Relaxed structures from a DFT study of HBr adsorbed on chlorinated α-Al2O3(0001), with 5.1 terminal Cl and 5.1 bridging OH per nm²

They can include metastable forms and reference structures, such as a clean host or a free molecule. Learned potentials proposed many of the starting structures, and made any amorphous part.

A slab (Al56BrCl14H15O84), relaxed in r2SCAN+rVV10 with the first 49 atoms held:
170
Lattice="12.5758 0 0 -6.2879 10.891 0 0 0 29" pbc="T T F"
Cl 7.958 1.451 5
Cl 3.473 2.996 5
Cl -1.035 4.543 5
Cl 7.07 6.114 5
Cl 2.557 7.667 5
Cl -1.926 9.218 5
Cl 6.163 10.778 5.001
H 1.761 1.189 6.833
H 9.84 2.751 6.829
H 5.354 4.301 6.833
H 0.86 5.86 6.831
H -3.632 7.416 6.831
H 4.453 8.972 6.831
H -0.038 10.528 6.832
Al 7.937 1.525 7.087
Al 3.446 3.079 7.087
Al -1.046 4.635 7.087
Al 7.04 6.192 7.087
Al 2.547 7.748 7.087
Al -1.944 9.303 7.087
Al 6.141 10.86 7.087
O 1.212 1.088 7.631
O 9.296 2.645 7.631
O 4.805 4.2 7.631
O 0.312 5.756 7.629
O -4.177 7.312 7.631
O 3.905 8.868 7.629
O -0.585 10.424 7.63
O 10.987 0.624 7.8
O 3.785 1.535 7.829
O 6.496 2.179 7.801
O -0.706 3.09 7.828
O 2.005 3.735 7.8
O 7.378 4.646 7.828
O -2.487 5.291 7.801
O 2.886 6.202 7.827
O 5.598 6.847 7.8
O -1.605 7.758 7.828
O 1.106 8.403 7.801
O 6.479 9.314 7.828
O -3.385 9.959 7.801
O 1.988 10.87 7.827
Al 5.338 1.126 8.641
Al 0.847 2.682 8.64
Al 8.931 4.238 8.641
Al 4.44 5.794 8.639
Al -0.051 7.349 8.64
Al -4.543 8.906 8.641
Al 3.542 10.462 8.64
Al 2.735 0.52 8.987
Al 10.819 2.076 8.985
Al 6.328 3.632 8.987
Al 1.837 5.188 8.986
Al -2.655 6.744 8.986
Al 5.43 8.3 8.986
Al 0.938 9.855 8.986
O 4.308 0.078 9.88
O 6.746 0.546 9.913
O 9.61 0.964 9.923
O -0.183 1.634 9.879
O 2.255 2.102 9.913
O 5.119 2.52 9.924
O 7.901 3.19 9.88
O 10.34 3.658 9.912
O 0.627 4.076 9.923
O 3.41 4.746 9.879
O 5.848 5.214 9.912
O 8.711 5.632 9.923
O -1.082 6.302 9.879
O 1.357 6.769 9.912
O 4.22 7.188 9.922
O 7.003 7.858 9.879
O -3.135 8.325 9.913
O -0.271 8.743 9.923
O 2.511 9.414 9.879
O 4.95 9.881 9.912
O -4.763 10.3 9.924
Al 12.562 0.003 10.736
Al 8.071 1.559 10.737
Al 3.58 3.115 10.737
Al -0.912 4.671 10.736
Al 7.173 6.227 10.737
Al 2.682 7.783 10.736
Al -1.81 9.338 10.737
Al 5.408 1.029 11.246
Al 0.917 2.585 11.244
Al 9 4.142 11.245
Al 4.51 5.697 11.244
Al 0.018 7.253 11.245
Al -4.473 8.809 11.245
Al 3.611 10.365 11.245
O 8.36 0.068 12.058
O 11.225 0.488 12.069
O 1.088 0.955 12.104
O 3.868 1.623 12.059
O 6.733 2.044 12.07
O 9.171 2.511 12.102
O -0.622 3.179 12.059
O 2.241 3.599 12.071
O 4.68 4.066 12.103
O 7.461 4.736 12.058
O -2.25 5.155 12.069
O 0.189 5.622 12.103
O 2.97 6.292 12.058
O 5.834 6.711 12.069
O 8.274 7.178 12.103
O -1.521 7.847 12.059
O 1.343 8.267 12.069
O 3.782 8.734 12.103
O 6.563 9.403 12.058
O -3.148 9.823 12.07
O -0.709 10.29 12.104
Al 2.66 0.511 13.002
Al 10.743 2.068 12.999
Al 6.253 3.624 13.002
Al 1.762 5.181 13.001
Al -2.73 6.736 13.003
Al 5.354 8.291 13.001
Al 0.863 9.848 13.002
Al 8.14 1.463 13.337
Al 3.649 3.019 13.336
Al -0.843 4.576 13.335
Al 7.242 6.131 13.337
Al 2.751 7.687 13.336
Al -1.74 9.242 13.337
Al -6.232 10.797 13.336
O 6.983 0.412 14.182
O 9.693 1.05 14.153
O 2.492 1.968 14.185
O 5.201 2.606 14.155
O -1.999 3.522 14.18
O 0.708 4.163 14.158
O 6.085 5.08 14.183
O 8.793 5.716 14.154
O 1.593 6.635 14.181
O 4.303 7.273 14.155
O -2.898 8.191 14.182
O -0.188 8.829 14.155
O 5.186 9.747 14.181
O -4.68 10.385 14.154
O -0.31 1.497 14.361
O 7.775 3.054 14.36
O 3.283 4.611 14.355
O -1.209 6.166 14.356
O 6.877 7.722 14.358
O 2.386 9.278 14.36
O -2.106 10.834 14.358
Al 5.542 1.063 14.899
Al 1.048 2.619 14.893
Al 9.136 4.175 14.899
Al 4.643 5.731 14.899
Al 0.151 7.286 14.898
Al -4.339 8.843 14.9
Al 3.745 10.399 14.899
H 11.72 1.387 15.158
H 7.233 2.944 15.161
H 2.742 4.504 15.157
H -1.749 6.056 15.159
H 6.334 7.614 15.159
H 1.843 9.168 15.16
H -2.646 10.722 15.161
Cl 5.533 1.15 16.985
Cl 1.049 2.695 16.988
Cl 9.155 4.262 16.984
Cl 4.624 5.808 16.985
Cl 0.143 7.352 16.984
Cl -4.345 8.932 16.986
Cl 3.75 10.497 16.985
H -0.34 4.295 18.617
Br -0.757 4.827 19.867

A slab (Al56BrCl14H15O84), relaxed in r2SCAN+rVV10 with the first 49 atoms held:
170
Lattice="12.5758 0 0 -6.2879 10.891 0 0 0 29" pbc="T T F"
Cl 7.958 1.451 5
Cl 3.473 2.996 5
Cl -1.035 4.543 5
Cl 7.07 6.114 5
Cl 2.557 7.667 5
Cl -1.926 9.218 5
Cl 6.163 10.778 5.001
H 1.761 1.189 6.833
H 9.84 2.751 6.829
H 5.354 4.301 6.833
H 0.86 5.86 6.831
H -3.632 7.416 6.831
H 4.453 8.972 6.831
H -0.038 10.528 6.832
Al 7.937 1.525 7.087
Al 3.446 3.079 7.087
Al -1.046 4.635 7.087
Al 7.04 6.192 7.087
Al 2.547 7.748 7.087
Al -1.944 9.303 7.087
Al 6.141 10.86 7.087
O 1.212 1.088 7.631
O 9.296 2.645 7.631
O 4.805 4.2 7.631
O 0.312 5.756 7.629
O -4.177 7.312 7.631
O 3.905 8.868 7.629
O -0.585 10.424 7.63
O 10.987 0.624 7.8
O 3.785 1.535 7.829
O 6.496 2.179 7.801
O -0.706 3.09 7.828
O 2.005 3.735 7.8
O 7.378 4.646 7.828
O -2.487 5.291 7.801
O 2.886 6.202 7.827
O 5.598 6.847 7.8
O -1.605 7.758 7.828
O 1.106 8.403 7.801
O 6.479 9.314 7.828
O -3.385 9.959 7.801
O 1.988 10.87 7.827
Al 5.338 1.126 8.641
Al 0.847 2.682 8.64
Al 8.931 4.238 8.641
Al 4.44 5.794 8.639
Al -0.051 7.349 8.64
Al -4.543 8.906 8.641
Al 3.542 10.462 8.64
Al 2.734 0.52 8.985
Al 10.819 2.076 8.986
Al 6.329 3.631 8.989
Al 1.838 5.187 8.986
Al -2.655 6.743 8.984
Al 5.428 8.3 8.985
Al 0.938 9.857 8.988
O 4.31 0.081 9.877
O 6.75 0.552 9.921
O 9.608 0.964 9.928
O -0.182 1.633 9.877
O 2.258 2.1 9.913
O 5.122 2.52 9.929
O 7.898 3.19 9.886
O 10.337 3.657 9.912
O 0.629 4.076 9.919
O 3.412 4.744 9.882
O 5.847 5.213 9.913
O 8.71 5.63 9.924
O -1.081 6.301 9.877
O 1.357 6.771 9.911
O 4.219 7.188 9.92
O 7 7.857 9.877
O -3.136 8.323 9.905
O -0.272 8.744 9.921
O 2.509 9.417 9.882
O 4.947 9.882 9.91
O -4.764 10.299 9.919
Al 12.561 0.002 10.734
Al 3.582 3.112 10.741
Al -0.911 4.669 10.732
Al 7.172 6.228 10.734
Al 2.682 7.783 10.734
Al -1.813 9.339 10.726
Al 8.074 1.563 10.752
Al 5.413 1.032 11.249
Al 0.92 2.584 11.242
Al 8.997 4.146 11.249
Al 4.509 5.692 11.245
Al 0.019 7.253 11.243
Al -4.476 8.806 11.24
Al 3.605 10.368 11.246
O -0.617 3.18 12.045
O -3.151 9.817 12.049
O 8.357 0.075 12.078
O 11.224 0.488 12.066
O 1.089 0.953 12.101
O 3.877 1.628 12.062
O 6.73 2.049 12.105
O 9.166 2.511 12.105
O 2.246 3.597 12.067
O 4.685 4.064 12.121
O 7.452 4.731 12.064
O -2.249 5.158 12.068
O 0.194 5.62 12.094
O 2.971 6.292 12.053
O 5.83 6.71 12.066
O 8.269 7.178 12.095
O -1.523 7.841 12.055
O 1.342 8.27 12.068
O 3.779 8.737 12.1
O 6.56 9.405 12.053
O -0.702 10.291 12.099
Al 2.663 0.505 12.995
Al 10.747 2.067 12.986
Al 6.252 3.631 13.03
Al 1.765 5.18 12.995
Al -2.735 6.734 13.01
Al 5.352 8.295 12.995
Al 0.862 9.852 13.011
Al 3.651 3.016 13.345
Al -0.83 4.578 13.326
Al 7.227 6.135 13.328
Al 2.745 7.689 13.33
Al -1.745 9.233 13.314
Al -6.231 10.798 13.335
Al 8.143 1.481 13.368
O -1.988 3.51 14.147
O 0.716 4.157 14.148
O 8.772 5.725 14.134
O 4.298 7.28 14.146
O -0.199 8.834 14.148
O 6.985 0.427 14.225
O 9.701 1.05 14.158
O 2.493 1.963 14.181
O 5.203 2.607 14.207
O 6.075 5.089 14.2
O 1.589 6.635 14.171
O -2.901 8.194 14.177
O 5.184 9.748 14.18
O -4.682 10.379 14.152
O 6.865 7.727 14.339
O -2.136 10.832 14.267
O -0.303 1.496 14.357
O 7.83 3.082 14.433
O 3.279 4.61 14.354
O -1.2 6.152 14.37
O 2.379 9.277 14.361
Al 5.502 1.029 14.89
Al 1.052 2.617 14.896
Al 9.202 4.226 14.896
Al 4.624 5.742 14.899
Al 0.147 7.289 14.891
Al -4.346 8.835 14.895
Al 3.742 10.395 14.896
H 11.716 1.391 15.147
H 2.725 4.513 15.149
H 6.323 7.63 15.141
H -2.641 10.722 15.094
H -1.677 5.948 15.211
H 1.852 9.143 15.171
H 7.297 2.988 15.252
Cl -2.704 4.777 16.84
Cl 5.056 0.671 16.94
Cl 1.065 2.716 16.984
Cl 4.488 5.875 16.983
Cl 0.255 7.452 16.973
Cl -4.43 8.862 16.983
Cl 3.724 10.491 16.986
H 5.954 2.548 17.748
Br 7.133 3.365 17.674

A slab (Al56BrCl14H15O84), relaxed in r2SCAN+rVV10 with the first 49 atoms held:
170
Lattice="12.5758 0 0 -6.2879 10.891 0 0 0 29" pbc="T T F"
Cl 7.958 1.451 5
Cl 3.473 2.996 5
Cl -1.035 4.543 5
Cl 7.07 6.114 5
Cl 2.557 7.667 5
Cl -1.926 9.218 5
Cl 6.163 10.778 5.001
H 1.761 1.189 6.833
H 9.84 2.751 6.829
H 5.354 4.301 6.833
H 0.86 5.86 6.831
H -3.632 7.416 6.831
H 4.453 8.972 6.831
H -0.038 10.528 6.832
Al 7.937 1.525 7.087
Al 3.446 3.079 7.087
Al -1.046 4.635 7.087
Al 7.04 6.192 7.087
Al 2.547 7.748 7.087
Al -1.944 9.303 7.087
Al 6.141 10.86 7.087
O 1.212 1.088 7.631
O 9.296 2.645 7.631
O 4.805 4.2 7.631
O 0.312 5.756 7.629
O -4.177 7.312 7.631
O 3.905 8.868 7.629
O -0.585 10.424 7.63
O 10.987 0.624 7.8
O 3.785 1.535 7.829
O 6.496 2.179 7.801
O -0.706 3.09 7.828
O 2.005 3.735 7.8
O 7.378 4.646 7.828
O -2.487 5.291 7.801
O 2.886 6.202 7.827
O 5.598 6.847 7.8
O -1.605 7.758 7.828
O 1.106 8.403 7.801
O 6.479 9.314 7.828
O -3.385 9.959 7.801
O 1.988 10.87 7.827
Al 5.338 1.126 8.641
Al 0.847 2.682 8.64
Al 8.931 4.238 8.641
Al 4.44 5.794 8.639
Al -0.051 7.349 8.64
Al -4.543 8.906 8.641
Al 3.542 10.462 8.64
Al 2.735 0.52 8.987
Al 10.819 2.077 8.986
Al 6.328 3.632 8.986
Al 1.837 5.188 8.986
Al -2.655 6.744 8.986
Al 5.429 8.3 8.986
Al 0.938 9.855 8.986
O 4.308 0.078 9.88
O 6.746 0.546 9.912
O 9.61 0.965 9.923
O -0.184 1.635 9.88
O 2.255 2.102 9.913
O 5.119 2.52 9.923
O 7.901 3.19 9.88
O 10.34 3.658 9.913
O 0.627 4.076 9.923
O 3.41 4.746 9.879
O 5.848 5.214 9.912
O 8.712 5.632 9.923
O -1.082 6.302 9.879
O 1.357 6.769 9.912
O 4.22 7.188 9.922
O 7.002 7.858 9.879
O -3.135 8.326 9.912
O -0.271 8.743 9.923
O 2.512 9.414 9.879
O 4.95 9.882 9.912
O -4.762 10.3 9.923
Al 12.563 0.004 10.737
Al 8.071 1.559 10.736
Al 3.58 3.115 10.736
Al -0.911 4.671 10.737
Al 7.173 6.227 10.736
Al 2.682 7.783 10.736
Al -1.81 9.339 10.737
Al 5.408 1.03 11.245
Al 0.916 2.586 11.245
Al 9.001 4.141 11.245
Al 4.51 5.697 11.244
Al 0.018 7.254 11.244
Al -4.473 8.81 11.245
Al 3.612 10.365 11.245
O 8.361 0.068 12.058
O 11.225 0.488 12.07
O 1.088 0.955 12.103
O 3.869 1.624 12.058
O 6.733 2.043 12.068
O 9.173 2.511 12.103
O -0.623 3.18 12.059
O 2.242 3.6 12.069
O 4.681 4.067 12.104
O 7.462 4.736 12.058
O -2.25 5.156 12.07
O 0.189 5.623 12.102
O 2.971 6.292 12.059
O 5.834 6.711 12.069
O 8.274 7.178 12.102
O -1.521 7.848 12.058
O 1.344 8.267 12.069
O 3.783 8.734 12.103
O 6.564 9.404 12.057
O -3.148 9.824 12.069
O -0.709 10.29 12.103
Al 2.66 0.513 13.001
Al 10.745 2.069 13.003
Al 6.254 3.623 13.001
Al 1.761 5.181 13
Al -2.729 6.737 13.001
Al 5.356 8.293 13
Al 0.864 9.848 13.001
Al 8.141 1.463 13.335
Al 3.649 3.02 13.335
Al -0.843 4.576 13.337
Al 7.243 6.131 13.335
Al 2.751 7.688 13.335
Al -1.74 9.244 13.336
Al -6.231 10.799 13.336
O 6.984 0.412 14.181
O 9.693 1.051 14.154
O 2.492 1.969 14.181
O 5.201 2.606 14.153
O -2 3.525 14.185
O 0.71 4.162 14.153
O 6.087 5.08 14.184
O 8.795 5.719 14.154
O 1.595 6.636 14.181
O 4.303 7.274 14.157
O -2.897 8.192 14.181
O -0.188 8.829 14.154
O 5.187 9.748 14.181
O -4.679 10.386 14.155
O -0.308 1.499 14.36
O 7.773 3.054 14.352
O 3.285 4.611 14.361
O -1.207 6.168 14.357
O 6.876 7.724 14.351
O 2.386 9.279 14.357
O -2.104 10.835 14.358
Al 5.543 1.065 14.899
Al 1.051 2.62 14.899
Al 9.131 4.175 14.897
Al 4.644 5.73 14.894
Al 0.153 7.288 14.899
Al -4.34 8.843 14.898
Al 3.746 10.399 14.899
H 11.727 1.387 15.161
H 7.237 2.942 15.157
H 2.738 4.5 15.159
H -1.752 6.063 15.157
H 6.332 7.621 15.152
H 1.844 9.169 15.159
H -2.649 10.727 15.158
Cl 5.542 1.159 16.985
Cl 1.054 2.713 16.984
Cl 9.083 4.25 16.984
Cl 4.644 5.813 16.988
Cl 0.15 7.373 16.985
Cl -4.363 8.906 16.984
Cl 3.743 10.482 16.985
H 6.821 5.987 18.656
Br 7.403 6.297 19.914

A slab (Al56BrCl14H15O84), relaxed in r2SCAN+rVV10 with the first 49 atoms held:
170
Lattice="12.5758 0 0 -6.2879 10.891 0 0 0 29" pbc="T T F"
Cl 7.958 1.451 5
Cl 3.473 2.996 5
Cl -1.035 4.543 5
Cl 7.07 6.114 5
Cl 2.557 7.667 5
Cl -1.926 9.218 5
Cl 6.163 10.778 5.001
H 1.761 1.189 6.833
H 9.84 2.751 6.829
H 5.354 4.301 6.833
H 0.86 5.86 6.831
H -3.632 7.416 6.831
H 4.453 8.972 6.831
H -0.038 10.528 6.832
Al 7.937 1.525 7.087
Al 3.446 3.079 7.087
Al -1.046 4.635 7.087
Al 7.04 6.192 7.087
Al 2.547 7.748 7.087
Al -1.944 9.303 7.087
Al 6.141 10.86 7.087
O 1.212 1.088 7.631
O 9.296 2.645 7.631
O 4.805 4.2 7.631
O 0.312 5.756 7.629
O -4.177 7.312 7.631
O 3.905 8.868 7.629
O -0.585 10.424 7.63
O 10.987 0.624 7.8
O 3.785 1.535 7.829
O 6.496 2.179 7.801
O -0.706 3.09 7.828
O 2.005 3.735 7.8
O 7.378 4.646 7.828
O -2.487 5.291 7.801
O 2.886 6.202 7.827
O 5.598 6.847 7.8
O -1.605 7.758 7.828
O 1.106 8.403 7.801
O 6.479 9.314 7.828
O -3.385 9.959 7.801
O 1.988 10.87 7.827
Al 5.338 1.126 8.641
Al 0.847 2.682 8.64
Al 8.931 4.238 8.641
Al 4.44 5.794 8.639
Al -0.051 7.349 8.64
Al -4.543 8.906 8.641
Al 3.542 10.462 8.64
Al 2.736 0.523 8.989
Al 10.819 2.078 8.984
Al 6.327 3.631 8.989
Al 1.837 5.186 8.989
Al -2.655 6.746 8.987
Al 5.429 8.298 8.981
Al 0.934 9.855 8.983
O 4.307 0.081 9.881
O 6.745 0.545 9.911
O 9.606 0.971 9.92
O -0.189 1.641 9.882
O 2.255 2.107 9.912
O 5.119 2.518 9.924
O 7.907 3.188 9.886
O 10.343 3.661 9.925
O 0.623 4.073 9.933
O 3.407 4.747 9.877
O 5.849 5.215 9.907
O 8.719 5.63 9.929
O -1.088 6.299 9.893
O 1.35 6.767 9.909
O 4.218 7.186 9.918
O 7.004 7.857 9.874
O -3.132 8.327 9.914
O -0.274 8.743 9.921
O 2.508 9.414 9.876
O 4.948 9.877 9.896
O -4.761 10.295 9.915
Al 12.566 -0.001 10.72
Al 8.065 1.551 10.733
Al 3.578 3.12 10.745
Al -0.908 4.672 10.743
Al 7.171 6.229 10.725
Al 2.678 7.776 10.733
Al -1.808 9.343 10.74
Al 5.403 1.037 11.249
Al 4.5 5.702 11.244
Al -4.469 8.816 11.245
Al 3.602 10.349 11.224
Al 0.919 2.587 11.261
Al 9.003 4.142 11.252
Al 0.02 7.253 11.251
O 11.22 0.457 12.024
O 8.371 0.088 12.053
O 1.094 0.935 12.06
O 3.865 1.631 12.065
O 6.748 2.055 12.063
O -0.647 3.188 12.096
O 2.23 3.605 12.083
O 4.679 4.063 12.077
O 7.466 4.74 12.053
O -2.252 5.133 12.13
O 0.197 5.62 12.117
O 2.959 6.296 12.054
O 5.834 6.719 12.06
O 8.277 7.184 12.095
O -1.52 7.853 12.061
O 1.338 8.276 12.059
O 3.781 8.736 12.084
O 6.565 9.397 12.058
O -3.146 9.832 12.072
O -0.706 10.299 12.104
O 9.209 2.537 12.153
Al 10.793 1.975 12.947
Al 2.646 0.535 13.01
Al 6.234 3.632 12.98
Al -2.732 6.76 13.006
Al 5.345 8.309 13.006
Al 0.869 9.859 13.005
Al 1.782 5.174 13.073
Al 8.156 1.478 13.341
Al -0.822 4.613 13.34
Al 7.219 6.158 13.308
Al 2.74 7.698 13.319
Al -1.744 9.261 13.341
Al -6.21 10.803 13.322
Al 3.629 3.03 13.351
O 5.197 2.61 14.143
O 4.289 7.293 14.125
O 6.988 0.431 14.171
O 9.716 1.078 14.168
O -0.291 1.533 14.186
O 2.445 1.977 14.183
O 0.671 4.173 14.208
O 6.091 5.08 14.155
O 8.767 5.761 14.152
O 1.587 6.665 14.193
O -2.904 8.206 14.182
O -0.192 8.848 14.161
O 5.188 9.777 14.183
O -4.678 10.386 14.155
O 3.31 4.643 14.313
O -1.22 6.197 14.343
O 2.379 9.307 14.295
O 7.76 3.052 14.383
O -2.025 3.615 14.406
O 6.863 7.725 14.367
O -2.105 10.848 14.373
Al 5.545 1.073 14.898
Al 4.651 5.758 14.872
Al 0.147 7.31 14.912
Al -4.352 8.845 14.902
Al 3.743 10.409 14.911
Al 8.948 4.28 14.988
H -0.728 1.376 15.058
Al 1.123 2.717 15.123
H 1.877 9.2 15.124
H 7.182 2.901 15.154
H -1.584 3.251 15.242
H 2.922 4.344 15.23
H -1.75 6.103 15.153
H 6.349 7.556 15.184
H -2.656 10.73 15.167
Cl 2.459 3.505 16.743
Br -0.583 2.388 16.89
Cl 4.997 6.11 16.91
Cl 5.659 1.198 16.979
Cl 0.016 7.317 16.995
Cl -4.317 8.956 16.988
Cl 3.446 10.239 16.974
Cl 8.868 4.369 17.058
